## Ca2 Sn3 Te5 in I4/mmm, gap: own, wavelength: 589, thickness: 500
r2SCAN+rVV10 with independent particles and r2SCAN+rVV10's gap results
electronic contribution to the relative permittivity at the independent-particle level: 25.43

## As1 B1 Ba3 O3 in P6<sub>3</sub>/mmc
r2SCAN with independent particles and HSE06's gap results
electronic contribution to the relative permittivity at the independent-particle level: 4.90
spread of the absorption onset energy E<sub>onset</sub> between polarisations: 0.13 eV
photovoltaic efficiency limit for an absorber thickness of 500 nm: 9.9 %
absorption coefficient at 589 nm: 0.00 per μm

## Au1 F1 Sr1 Te1 in P4/nmm
r2SCAN+rVV10 with independent particles and HSE06's gap results
electronic contribution to the relative permittivity at the independent-particle level: 7.53
spread of the absorption onset energy E<sub>onset</sub> between polarisations: 0.93 eV
photovoltaic efficiency limit for an absorber thickness of 500 nm: 29.1 %
absorption coefficient at 589 nm: 4.03 per μm

## sulvanite-type Cu<sub>3</sub>TaS<sub>4</sub>
r2SCAN with independent particles and HSE06's gap results
electronic contribution to the relative permittivity at the independent-particle level: 6.07
V<sub>d</sub>: 11.7
spread of the absorption onset energy E<sub>onset</sub> between polarisations: 0.00 eV
photovoltaic efficiency limit for an absorber thickness of 500 nm: 1.2 %
absorption coefficient at 589 nm: 0.00 per μm

## S2 Sn1 Sr1 in Pm
r2SCAN with independent particles and vdW-DF3-opt2's gap results
electronic contribution to the relative permittivity at the independent-particle level: 11.76
spread of the absorption onset energy E<sub>onset</sub> between polarisations: 0.64 eV

## HgInGaSe2 in Pmn21
r2SCAN+rVV10 with independent particles and HSE06's gap results
electronic contribution to the relative permittivity at the independent-particle level: 7.92
spread of the absorption onset energy E<sub>onset</sub> between polarisations: 0.72 eV
photovoltaic efficiency limit for an absorber thickness of 500 nm: 24.4 %
absorption coefficient at 589 nm: 1.98 per μm

## As2 Ba2 Zn1 in Ibam
an independent-particle absorption spectrum (r2SCAN+rVV10, shifted to HSE06's gap) results
electronic contribution to the relative permittivity at the independent-particle level: 9.16
spread of the absorption onset energy E<sub>onset</sub> between polarisations: 0.13 eV
calculated absorption onset offset E<sub>onset</sub> − E<sub>g</sub>: 0.23 eV

## I1 Sb1 Te1 in C2/m
an independent-particle absorption spectrum (r2SCAN+D4, shifted to HSE06's gap) results
electronic contribution to the relative permittivity at the independent-particle level: 11.31
zero-frequency birefringence at the independent-particle level: 0.617
n(0) (IPA): 3.36
calculated absorption onset offset E<sub>onset</sub> − E<sub>g</sub>: 0.49 eV

## vacancy-ordered double perovskite Cs<sub>2</sub>SnCl<sub>6</sub>
r2SCAN+rVV10 with independent particles and HSE06's gap results
electronic contribution to the relative permittivity at the independent-particle level: 3.05
V<sub>d</sub>: 37.2
spread of the absorption onset energy E<sub>onset</sub> between polarisations: 0.00 eV
photovoltaic efficiency limit for an absorber thickness of 500 nm: 0.0 %
absorption coefficient at 589 nm: 0.00 per μm

## Si3Cl4F6 in P-1
r2SCAN+rVV10 with independent particles and HSE06's gap results
electronic contribution to the relative permittivity at the independent-particle level: 2.47
V<sub>d</sub>: 12.7
photovoltaic efficiency limit for an absorber thickness of 500 nm: 3.1 %
absorption coefficient at 589 nm: 0.00 per μm

## CsGeBr3 in P4mm
r2SCAN+rVV10 with independent particles and r2SCAN+rVV10's gap results
electronic contribution to the relative permittivity at the independent-particle level: 6.85
spread of the absorption onset energy E<sub>onset</sub> between polarisations: 0.30 eV

## chalcopyrite ZnSnAs<sub>2</sub>
r2SCAN with independent particles and r2SCAN's gap results
electronic contribution to the relative permittivity at the independent-particle level: 14.34
spread of the absorption onset energy E<sub>onset</sub> between polarisations: 0.01 eV
measured: electronic permittivity = 13 (in the basal plane)